Computed values

| compound | space group | case | method | remark | result |
|---|---|---|---|---|---|
| fluorine-containing Σ = 5 (001) twist boundary in face-centred cubic Rh | - | solute in place of Rh, solute density per area 1.38 nm⁻² | PBEsol + Landauer transport | the same calculation in r2SCAN missed its lab check on pure metals' clean boundaries; may not be converged | solute-induced increase in specific grain boundary resistance 0.030 fΩ m²; RA 0.451 fΩ m²; average probability of electron reflection 51.6 %; Landauer conductance per unit area 1.145 ×10¹⁵ S/m² |
| 5-layer stack of WS2 in AbA BcB CaC AcA BaB stacking | - | atomic planes listed from the bottom, A/B/C for anions and a/b/c for cations | HSE06 on r²SCAN+rVV10 geometries | not checked against measurements | conduction band minimum at K relative to the top vacuum level -3.849 eV; contribution of layer 1 from the bottom to the conduction band minimum 100 %; contribution of layer 2 from the bottom to the conduction band minimum 0.00 %; contribution of layer 3 from the bottom to the conduction band minimum 0.00 %; contribution of layer 4 from the bottom to the conduction band minimum 0.00 %; contribution of layer 5 from the bottom to the conduction band minimum 0.00 % |
| amorphous HfF4 | - | reaction Hf* + 4 F* + 4 HBr(g) → Hf vacancy + HfBr4(g) + 4 HF(g) at a top Hf atom (originally bonded to 6 F), surface area of 1.39 nm² per cell | HSE06-D3(BJ)//r²SCAN+rVV10 | r2SCAN+rVV10 missed its lab check on which materials etch; one site of one small amorphous model | energy change of the overall reaction per etched atom 3.13 eV |
| coherent epitaxial Co film on Ni(110) | - | 3 ML | r²SCAN+rVV10 | the program warned about an electronic state | work function (WF) 4.60 eV; shortest distance between the first layer and substrate Ni atoms 2.46 angstrom; net atomic charge from Bader analysis, per first-layer atom 0.12 e; magnitude of the Hirshfeld spin moment per top-layer atom 1.93 Bohr magnetons; first moment of the top layer's d-projected DOS relative to E_F -1.80 eV |
| electron-impact ion-pair formation from gas-phase Mo(CO)(PF3) yielding Mo(CO)⁺ and PF3⁻ | - | - | PBE0-D3(BJ)//ωB97X-D3(BJ) | not checked against measurements; a ground state's spin is unsure | thermodynamic threshold energy at 0 K 8.23 eV |
| (CH3)2NNH2* → CH3N(CH2)NH2* + H* on Mo(110) precovered with 1.8 CH2CHCHCH2/nm² | - | in-plane cell area 1.12 nm² | harmonic transition-state theory on optB88-vdW//rev-vdW-DF2 | the same calculation in rev-vdW-DF2 missed its lab check on clean surfaces' barriers; any barrier to entering the layer is left out; may be too fast, as any rise to the separated fragments isn't counted | log10 of the reactive sticking coefficient at 300 °C, neglecting site blocking by the layer 0.0 |
| the gas-phase reaction InH2Cl → InH + HCl | - | - | PBE0-D3(BJ) | not checked against measurements | heat of reaction at 298 K (ΔH, negative if exothermic) 128.6 kJ mol⁻¹; reaction entropy change at 298 K, 1 bar 118 J/(mol K) |
| tetragonal PbTiO3 | - | Zn substituting for Pb | HSE06 hybrid DFT | - | closest zinc–oxygen distance, charge state 0 2.00 angstrom; off-centre displacement of the Zn atom at charge 0 0.94 angstrom |
| Y2Ir3Ge5 | No. 72 | structure optimized with r2SCAN, axes chosen so that b > a > c | PBEsol + Boltzmann transport with a constant mean free path | not checked against measurements | Δρ_⊥/ρ_0 (orbital, averaged over three axes, Bλ = 100 T·nm) 4.3 %; Δρ_⊥/ρ_0 (orbital, averaged over three axes, Bλ = 1000 T·nm) 89 %; orbital LMR at B × MFP = 100 T nm (mean of three axes) 2.1 %; orbital LMR at B × MFP = 1000 T nm (mean of three axes) 27 % |
| CCHCHCHC* → CHCHCHC* + C* on O-precovered Ru(0001) (9.8 O/nm²) | - | in-plane cell area 1.02 nm² | RPBE//rev-vdW-DF2 | the barrier may be too low, as DFT didn't follow the whole path | transition-state energy relative to the adsorbed reactant 3.08 eV; reverse reaction barrier with respect to separately adsorbed products 1.17 eV; E_TS(covered) − E_TS(clean), both relative to the gas phase 3.07 eV |
| borosilicate glass (Si30B8O72 model, Si:B = 15:4) | - | reaction B-O + NH3 → B-NH2 + H-O of one molecule with one B-O bond, one typical site, d(B–O) = 1.36 Å, ∠B–O–Si = 125°, attacked B coordination 3 O, leaving O coordination 1 B + 1 Si | rev-vdW-DF2 on r²SCAN+rVV10 geometries | the same calculation in r2SCAN+rVV10 missed its lab check on reaction energies; the glass is a bond-switching model | net reaction energy E_rxn (reference: molecule in vacuum and empty glass matrix, negative values favorable) 0.14 eV |
| interstitial O in a stack of monoclinic HfO2(010) between Mo(110) electrodes with 5.6 more O per nm² | - | in m-HfO2, 3.8 Å from the electrode surface plane at interface 1, areal density 9.4×10¹³ cm⁻² | HSE06 hybrid DFT | one site in one model; the defect moves or rebonds away from this site; only its sign was checked against measurements | change in electron barrier height, ΔΦ_B,n (positive = higher EWF) 0.06 eV |
| Pd5HgP | No. 123 | crystal structure from r2SCAN | r²SCAN+SOC | - | average Fermi velocity 6.51 ×10⁵ m/s |
| a shorted capacitor of polar (Pca21) Hf0.5Zr0.5O2 (001) between Si-ended CoSi2(001) electrodes | - | 6 cation planes thick, ordered alloy, fluorite-type CoSi2 strained to fit the film, abrupt single-domain model, polarization counted from cubic fluorite, at the interface that the polarization points away from | r²SCAN+rVV10 | not checked against measurements; the electrode is strained by up to 5.1% | N_contacts/A for O(film)–Si(electrode) 7.6 per nm²; smallest interatomic separation between film-side O and electrode-side Si 1.68 angstrom; average O(film)–Si(electrode) contact distance 1.68 angstrom; N_contacts/A for Zr(film)–Si(electrode) 11.4 per nm²; smallest interatomic separation between film-side Zr and electrode-side Si 3.15 angstrom; average Zr(film)–Si(electrode) contact distance 3.31 angstrom |
| reaction Ni(PF3)4(g) + SiHCl3(g) + H2(g) → NiSi(s) + 4 PF3(g) + 3 HCl(g) | - | - | RPBE//rev-vdW-DF2 | this method missed its lab check, putting depositions too far uphill | ΔE_rxn (electronic) 2.66 eV; Gibbs free energy of reaction at 200 °C and 1 bar partial pressure of each gas -0.51 eV; Gibbs free energy of reaction at 300 °C and 1 bar partial pressure of each gas -1.11 eV; Gibbs free energy of reaction at 400 °C and 1 bar partial pressure of each gas -1.70 eV |
| H-covered Si(111) at 15.6 H atoms/nm², starting from the clean (2×2) reconstruction with adatoms and rest atoms | - | surface area of 1.53 nm² per cell | r²SCAN+rVV10 | a rebuilt layer, which a real surface needn't reach; this method missed its lab check on level shifts | vacuum level shift relative to the unmodified surface, referenced to the electrostatic potential deep in the slab -0.20 eV |
| diffusion of the Si self-interstitial along the coincidence interface of B20 CoSi(001) with Ti-terminated TiN(111) | - | near-coincidence 6:15 cell, rotated through 0°, TiN layer under 1.5% and -2.4% in-plane strain | r2SCAN meta-GGA | this method missed its lab check; an idealized interface; the host has moments that may be an artifact; not relaxed in its magnetic state; the defect's lowest form includes an antisite, and might come apart; the interface was relaxed in a higher electronic state | excess migration barrier over bulk for the easiest direction 1.36 eV; migration barrier in the easiest direction minus the bulk's, plus the segregation energy -3.24 eV |
| hexagonal ZnO (P63mc) with Sb substituting for 2.78% of the Zn atoms (1.2×10²¹ cm⁻³) | - | periodic impurity array (q = 0), undoped r2SCAN latt. params., site sym. 3m, w/o SOC | TASK on r²SCAN geometries | the same calculation in HSE06 missed its lab check; another form is close in energy, and other methods may prefer it | calculated ΔE_g on doping (host-like band edges) 0.266 eV |
| SiCH3* on the Ni-terminated δ-Ni2Si(100) surface (axes b < a < c) | - | - | rev-vdW-DF2 | - | minimum bond length from adsorbed-species silicon to surface nickel 2.34 angstrom; shortest bond from adsorbate Si to surface Si 2.53 angstrom; C-H bond length of the adsorbed species 1.10 angstrom; C-Si bond length of the adsorbed species 1.89 angstrom |
| coherent epitaxial V film on Nb(100) | - | - | r²SCAN+rVV10 | - | ε_∥ vs. own bcc (100) (+ tensile, − compressive) 10.7 % |
| gas-phase reaction RuO2I⁻ → RuOI⁻ + O | - | - | ωB97M-V//ωB97X-D3(BJ) | not checked against measurements; unsure, as CCSD(T) disagrees | ΔE_diss(0 K) 5.60 eV |
| TiN | No. 225 | freestanding 0.42-nm-thick (100)-oriented thin film, 2-atomic-layer film with current flowing along [001] at 300 K | RPBE on rescaled r²SCAN geometries | not checked against measurements | ballistic conductance per width G/W at -0.2 eV relative to the Fermi level 6.37 G₀/nm; ballistic conductance per width G/W at -0.1 eV relative to the Fermi level 6.06 G₀/nm; ballistic conductance per width G/W at +0.1 eV relative to the Fermi level 8.29 G₀/nm; ballistic conductance per width G/W at +0.2 eV relative to the Fermi level 9.22 G₀/nm |
| interstitial nitrogen in a monoclinic HfO2(010) stack between TiN(001) electrodes, enriched by 7.5 O per nm² | - | defect density = 9.4×10¹³ cm⁻², located in the electrode's outer plane at interface 1 | DFT (PBEsol) | one site in one model | nitrogen Bader charge -0.92 e |
| amorphous InGaZnO4 | - | O atom (bonded to 2 In and 2 Zn; 2.92 Å from the defect) at an O vacancy holding two H (charge +2; as one H on metal and a hydroxyl; the missing O was bonded to 3 In and 1 Zn; nearest metals Zn at 1.7 Å, In at 2.2 Å, In at 2.3 Å, In at 2.5 Å and Zn at 3.0 Å) | HSE06 on r²SCAN geometries | such values missed their lab check; a learned potential made the glass | ¹⁷O quadrupolar coupling constant C_Q -2.85 MHz |
| amorphous In-Ga-Zn-O (In:Ga:Zn = 2:2:1) | - | Ga atom (bonded to 4 O; 3.41 Å from the defect) at interstitial H (charge +1; as a hydroxyl; nearest metals Ga at 2.4 Å, Zn at 2.5 Å, Ga at 2.5 Å, Ga at 2.8 Å and In at 2.9 Å) | HSE06 on r²SCAN geometries | such values missed their lab check; a learned potential made the glass; includes a lasting rearrangement of the glass | C_Q (e²qQ/h) of ⁷¹Ga -15.0 MHz |
| gas-phase dissociative ionization e⁻ + BMe3(OH2) → BMe2(OH2)⁺ + CH3 + 2 e⁻ | - | - | B2GP-PLYP-D3(BJ)//ωB97X-D3(BJ) | not checked against measurements | thermodynamic threshold energy at 0 K 8.74 eV |
| hexagonal La2O3 | No. 164 | native O interstitial adjacent to Si substituting for La, energetically preferred configuration in each charge state | DD-r²SCAN | the pair may not be bound; not checked against measurements | lowest principal value of the force dipole tensor at defect charge q = +1, Fermi level at the top of the valence band (positive when it dilates the crystal) -5.0 eV; intermediate principal component of the defect elastic dipole in charge state +1, Fermi energy at the valence-band maximum, positive for a defect that expands the host -0.3 eV; largest eigenvalue of the defect force-dipole tensor at charge +1, with the Fermi level at the valence band edge (positive when the defect expands the lattice) 14.6 eV |
| HF adsorbed on GaN(0001), with H on three in four of the top Ga atoms | - | associative (non-dissociative) adsorption at 0.95 nm⁻² | ωB97M-V//r²SCAN+rVV10 | not checked against measurements; the slab has an unscreened polarization field | E_slab+ads − E_slab − E_ads,free -0.77 eV |
| bare C54-TiSi2(001) slab | - | inhibitor layer of aniline (bound by aniline → C6H6N* + H*), A = 1.57 nm² per cell | optB88-vdW//r²SCAN+rVV10 | r2SCAN+rVV10 missed its lab check on layers' densities and losses; the full layer is bonded otherwise than a lone molecule; the slab has a lower form | saturation coverage θ_sat (filled until no sites remain or further molecules gain over 1.0 eV less than the first) 5.1 molecules per nm² |
| solution-phase reaction H2O2 + Si(OH)(GeH3)(SiH3)2 → H2O + Si(OH)(GeH3)(SiH3)(OSiH3) (solvent: water) | - | 1 M undissociated species in pure water, implicit solvent only | r²SCAN-D4/SMD//B3LYP-D4 | checked against only a few measurements | reaction free energy at 25 °C -505.3 kJ mol⁻¹ |
| bare RuAl (110) substrate | - | Cl atom (bonded to Al and 2 Ru of the surface) of reacted AlMeCl2 (split into CH3AlCl (on Ru) and Cl (on Al and Ru)), surface coverage 1.00 nm⁻² | PBEsol ΔSCF on r²SCAN+rVV10 geometries | not checked against measurements; other products may be lower | core-level Cl 2p3/2 binding-energy shift (relative to Cl bonded to Al in gaseous AlMeCl2, after adding the adsorbate-free surface's work function) -2.13 eV |
| C2 + H⁻ channel of DEA to gaseous C2H | - | parent molecule: ethynyl radical | PBE0-D3(BJ)//ωB97X-D3(BJ) | not checked against measurements | thermodynamic threshold energy at 0 K 4.36 eV |